Q: What does DFT-r2SCAN give for R3m InGaZnO4 with Zr substituted for 6.25% of the In atoms (7.7×10²⁰ cm⁻³) (gallium and zinc occupying different crystal layers, neutral dopant superlattice, r2SCAN cell parameters of the undoped host, SOC excluded) (remark: not checked against measurements)?
A: The mean energy of the second-lowest Zr d level in the conduction band (above the valence band edge) is 4.95 eV, the bottom of the second-lowest Zr d level in the conduction band (above the valence band edge) is 4.66 eV, the top of the second-lowest Zr d level in the conduction band (above the valence band edge) is 5.22 eV, the filling of the second-lowest Zr d level in the conduction band is 0.0 % and the share on Zr of the second-lowest Zr d level in the conduction band is 50 %.

Q: What does HSE06 on r²SCAN geometries give for a Zn atom (bonded to 4 O; 3.61 Å from the defect) at an O vacancy holding one H (charge -1; as H on metal; the missing O was bonded to 2 In and 2 Ga; nearest metals Ga at 1.8 Å, Ga at 2.2 Å, In at 2.3 Å, In at 2.3 Å and Ga at 3.4 Å) in amorphous In-Ga-Zn-O (In:Ga:Zn = 4:1:1) (remark: such values missed their lab check; a learned potential made the glass; the structure isn't a minimum in HSE06; it may ionize in a larger cell; metals trap two of the electrons, and in HSE06 such forms are almost never as stable as charge +1; the sign means little, as η is near 1)?
A: The ⁶⁷Zn quadrupole coupling C_Q (eQV_zz/h) is -20.7 MHz.

Q: What does ωB97M-V/SMD//B3LYP-D4 give for the first intermediate in the aqueous cleavage of the Zn-O bond of Zn(OH)(H2O)2-OIn(OH)2(H2O) (a cluster model of an oxide of In, Ga, Zn or Sn, such as IGZO or ITO) by HF2⁻ (3 further explicit waters, etchant at 1 mol/L, a path on which the metal first binds the new group; at this point: with the bond whole and a new group other than water on the metal)?
A: The WBI of the Zn–O bond to the leaving group is 0.15, the IAO atomic charge at the Zn centre is 1.57 e, the leaving-oxygen IAO charge is -1.04 e and the Wiberg bond index of the newly formed Zn–F bond is 0.18.

Task: estimate the harmonic transition-state theory on rev-vdW-DF2 result for the reaction C2H2* → 2 CH* on Al/Sc-terminated Al3Sc(111) (remark: this method missed its lab check on barriers).
Answer: decadic logarithm of the forward rate coefficient in s⁻¹ at 200 °C 2.5, decadic logarithm of the forward rate coefficient in s⁻¹ at 300 °C 4.4, decadic logarithm of the forward rate coefficient in s⁻¹ at 400 °C 5.7, log10 kb (s⁻¹ per site, unit coverages) at 300 °C 7.3 and log10 γ at 300 °C, γ = reaction probability per gas-surface collision 0.0

Task: estimate the rev-vdW-DF2 on r²SCAN+rVV10 geometries result for single Mo atom on free-standing monolayer 1H-WSe2 with one Se of the top layer substituted by O (remark: the same calculation in r2SCAN+rVV10 missed its lab check; a lower state that displaces an atom of the sheet isn't counted).
Answer: E_sheet + E_free atom − E_sheet+atom at the most stable site 2.49 eV and ΔE at the most stable site, relative to an adatom on the defect-free sheet -1.67 eV

Q: What does harmonic transition-state theory on r²SCAN+rVV10//rev-vdW-DF2 give for the reaction Ti(Cp)* → Ti* + (Cp)* on Si-terminated C54-TiSi2(111) (remark: the same calculation in rev-vdW-DF2 missed its lab check on barriers; the surface itself rearranges)?
A: The log10 kb (s⁻¹ per site, unit coverages) at 300 °C is 10.4.

Task: estimate the ωB97M-V without VV10//ωB97X-D3(BJ) result for gaseous SnH2(OH)2 (name: dihydridodihydroxotin) (remark: not checked against measurements).
Answer: rotationally averaged electronic polarisability in the static limit 7.06 Å^3

Task: estimate the B2GP-PLYP-D3(BJ)//ωB97X-D3(BJ) result for gas-phase Fe(CO)4(PH3) fragmentation yielding Fe(CO)4 and PH3 (remark: not checked against measurements; the double hybrid and the other functionals disagree; a ground state's spin is unsure; spin-contaminated).
Answer: bond strength (BDE, 0 K) 3.22 eV

Q: What does r²SCAN+rVV10 give for BH3 adsorbed on silicon (100)-(2×1) terminated with one Cl per dimer atom (molecular adsorbate, areal density 0.85 nm⁻²) (remark: not checked against measurements; counts from the monomer, though the vapour can be largely dimers; at best metastable, as a reacted form is lower in r2SCAN+rVV10)?
A: The energy of adsorption, negative when adsorption is favorable is -0.34 eV.

Task: estimate the PBEsol ΔSCF on r²SCAN+rVV10 geometries result for a Mo atom (bonded to 5 Cl, and to O of the surface) of intact adsorbed MoCl5 on Ru(0001), with a quarter layer of O in hcp hollows (2×2) (coverage 0.99 per nm²) (remark: not checked against measurements; at best metastable, as a reacted form is lower; about the mean of a spin-split line; less sure for a transition metal in a compound).
Answer: vacuum-referenced Mo 3d5/2 binding-energy shift from Mo bonded to 6 C in gas-phase molybdenum hexacarbonyl (using the adsorbate-free surface's work function) -0.85 eV

Q: What does PW6B95-D3(BJ)//ωB97X-D3(BJ) give for the vapor-phase conversion of MoOF4 and Al(CH3)3 into MoO(CH3)F3 and Al(CH3)2F by exchange of ligands (remark: not checked against measurements)?
A: The enthalpy of the singlet transition state for step 2 of 2 relative to the separated reactants at 298 K is -65.2 kJ mol⁻¹.

Q: What does r²SCAN with semicore states give for an O atom (bonded to 3 In at 2.04 to 2.11 Å) in amorphous form of In2O3 (melt-quench model no. 2, without defects) (remark: such values missed their lab check; a learned potential made the glass; the sign means little, as η is near 1)?
A: The electric quadrupole coupling constant C_Q of the O-17 nucleus is -3.60 MHz.

Task: estimate the LAK on r²SCAN geometries result for an O atom (bonded to 2 In and 1 Ga; 3.22 Å from the defect) at interstitial H (charge +1; as a hydroxyl; nearest metals Ga at 2.5 Å, Ga at 2.5 Å, Zn at 2.6 Å, In at 2.9 Å and In at 3.2 Å) in amorphous InGaZnO4 of low density (4.75 g/cm³) (remark: such values missed their lab check; a learned potential made the glass; the structure isn't a minimum in HSE06).
Answer: electric quadrupole coupling constant C_Q of the O-17 nucleus 4.73 MHz

Task: estimate the DFT-r2SCAN result for the point defect La_Zr in HZO (No. 2) (atomically ordered alloy).
Answer: nearest-neighbour La–O distance, charge state +1 2.24 Å, displacement of La from the lattice site in charge state +1 0.22 Å, nearest-neighbour La–O distance, charge state 0 2.24 Å and displacement of La from the lattice site in charge state 0 0.19 Å

Task: estimate the PBE0-D3(BJ) on r²SCAN+rVV10 geometries result for one He atom in amorphous Nb2O5 network (at one cell's limiting aperture, a ring window of 6 Nb and 6 O atoms, centered 2.08 Å from the closest atom of the undeformed glass, nearest contact He–O 2.35 Å) (remark: not checked against measurements; a learned potential made the glass).
Answer: activation energy for permeation, from the gas phase to the top of the easiest path through the glass 0.15 eV and energy barrier for diffusion along the easiest path through the glass (highest point minus lowest-energy site) 0.22 eV

When Cu (Fm-3m) is measured, the mean surface energy is 1.65 J/m².
Q: What does DFT-PBEsol give for copper (112) (No. 225) (vicinal to (111), no surface reconstruction) (remark: not checked against measurements)?
A: The γ_surf is 1.84 J/m².

Task: estimate the DFT-r2SCAN result for substitutional aluminum on an tantalum site in a-TaC (site-averaged) (remark: not checked against measurements; a learned potential made the glass; some hops don't start from their lowest state; some hops end in hardly any well; sites were chosen for an easy hop of the host's atom).
Answer: vacancy exchange barrier with a neighboring Ta vacancy 0.34 eV

Q: What does scalar-relativistic CCSD(T) give for the fluorine–zirconium neutral-atom pair in isolation (lowest potential curve found, separated-atom asymptote set to zero) (remark: not checked against measurements)?
A: The interaction potential at an internuclear distance of 0.3 Å is 2854.6 eV, the interaction potential at an internuclear distance of 0.35 Å is 1940.4 eV, the interaction potential at an internuclear distance of 0.4 Å is 1368.9 eV, the interaction potential at an internuclear distance of 0.45 Å is 998.0 eV, the interaction potential at an internuclear distance of 0.5 Å is 745.4 eV and the interaction potential at an internuclear distance of 0.6 Å is 425.0 eV.

Q: What does PBE0-D3(BJ)//ωB97X-D3(BJ) give for the gas-phase dissociative electron attachment e⁻ + GeCl3(Me-amd) → GeCl2(Me-amd)⁻ (rearranged) + Cl (Me-amd: N,N'-dimethylacetamidinato) (remark: not checked against measurements)?
A: The 0 K thermochemical threshold energy is 0.82 eV.

Task: estimate the DFT-PBEsol result for Be-alloyed rock-salt MgO containing 2 Be in place of Mg per 16 formula units (one quasi-random cell, (111) film clamped to the lattice of TiN, space group P1, pseudocubic axes a ≤ b ≤ c) (remark: the same calculation in PBEsol on the r2SCAN+rVV10 structure missed its lab check).
Answer: electronic dielectric constant along a 3.20, clamped-ion permittivity along the b axis 3.20 and high-frequency dielectric constant along c 3.22

Q: What does ωB97M-V/SMD//B3LYP-D4 give for the first activated complex in the rupture of the Ge-O bond of the GeO2 model cluster Ge(OH)3-OGe(OH)3 by the Cl⁻ anion in aqueous medium (3 further explicit waters, etchant at 1 mol/L, associative path; at this point: Ge-Cl forms)?
A: The WBI of the Ge–O bond to the leaving group is 0.71, the IAO atomic charge at the Ge centre is 1.71 e, the leaving-oxygen IAO charge is -0.95 e and the Wiberg bond order (WBO) of the forming germanium–chlorine bond is 0.22.

Q: What does ωB97M-V/SMD//B3LYP-D4 give for the first transition state in the aqueous cleavage of the Si-O bond of SiF-O at a corner of the cage Si4O6, whose other corners bear H (a cluster model of SiO2) by HF (3 further explicit waters, etchant at 1 mol/L, associative path; at this point: Si-F forms and H transfer)?
A: The WBI of the Si–O bond to the leaving group is 0.70, the IAO atomic charge at the Si centre is 1.98 e, the leaving-oxygen IAO charge is -1.01 e and the Wiberg bond order (WBO) of the forming silicon–fluorine bond is 0.15.

Q: What does scalar-relativistic r²SCAN give for the beryllium–gold neutral-atom pair in isolation (lowest-energy electronic solution found)?
A: The E(HOMO) at a distance of 1 Å is -4.03 eV, the E(HOMO) at a distance of 1.1 Å is -4.08 eV, the E(HOMO) at a distance of 1.2 Å is -4.16 eV, the E(HOMO) at a distance of 1.3 Å is -4.25 eV, the E(HOMO) at a distance of 1.4 Å is -4.35 eV and the E(HOMO) at a distance of 1.5 Å is -4.45 eV.

Q: What does DFT-r2SCAN give for the 11 non-hydroxyl O atoms (those within 4 Å of the defect) at interstitial H (charge +1; as a hydroxyl; nearest metals Zn at 2.4 Å, Zn at 2.6 Å, In at 2.7 Å, In at 2.9 Å and Zn at 3.0 Å) in amorphous In-Ga-Zn-O (In:Ga:Zn = 5:1:6) (remark: not checked against measurements; a learned potential made the glass; without the cell's charged background, about 0.2 eV higher per unit of positive charge)?
A: The mean initial-state O 1s core-level shift (CLS) in binding energy vs. the same atoms without the defect is 0.10 eV.